Computed values

According to r2SCAN+rVV10, Rh on the Ge site in ordered GeSe0.25S0.75 (P-1, triclinic) (ordered alloy, 2i site coordinated by 2 S and 1 Se, mean distance 2.48 Å) has a shortest Rh–S bond length, q = +1 of 2.38 Å, an off-center distance of the Rh dopant, charge state +1 of 0.87 Å, a shortest Rh–S bond length, q = 0 of 2.35 Å, an off-center distance of the Rh dopant, charge state 0 of 0.86 Å, a shortest Rh–S bond length, q = -2 of 2.32 Å and an off-center distance of the Rh dopant, charge state -2 of 0.96 Å.